Computed values

With r2SCAN meta-GGA, we obtain for trigonal AgAl3Ga7 (space group P3m1) a resistivity times mean free path along worst axis of 18.4 ×10⁻¹⁶ Ω m².
Calculations on rhombohedral ISeSrTl (space group R3m) with r²SCAN+rVV10 yield a distance to the next valence band of 0.63 eV.
Calculations on tetragonal FePdTi2 (space group P4/mmm) with r2SCAN meta-GGA yield a plasma frequency of 4.17 eV, a rms Fermi velocity of 3.92 ×10⁵ m/s, a resistivity times mean free path of 11.7 ×10⁻¹⁶ Ω m², a lowest plasma frequency of 2.60 eV, a highest plasma frequency of 4.77 eV and a resistivity times mean free path along best axis of 9.15 ×10⁻¹⁶ Ω m².
Calculations on AgInSn2 (space group R3m) with r2SCAN meta-GGA yield a wavelength (dip in reflectance) of 490 nm and a reflectance (dip in reflectance) of 68 %.
With r2SCAN meta-GGA, we obtain for tetragonal Ni9SbV2 (space group P4/mmm) a bulk modulus of 210 GPa.
With r2SCAN meta-GGA, we obtain for tetragonal Al3Au4Ca2Mg (space group P-4m2) an elastic constant (C11) of 99.7 GPa, an elastic constant (C12) of 58.6 GPa, an elastic constant (C13) of 77.8 GPa, an elastic constant (C33) of 100 GPa, an elastic constant (C44) of 22.7 GPa and an elastic constant (C66) of 21.9 GPa.
With r2SCAN meta-GGA, we obtain for K4Zn2SnSi (space group Amm2) an energy above hull of 0.0 meV/atom, a cohesive energy of 1.96 eV/atom, a density of 2.72 g/cm³ and a formation energy with spin-orbit coupling of -0.175 eV/atom.
With r²SCAN+rVV10, we obtain for monoclinic C12H20N2O2S (space group P2_1) a formation energy of -0.23 eV per atom.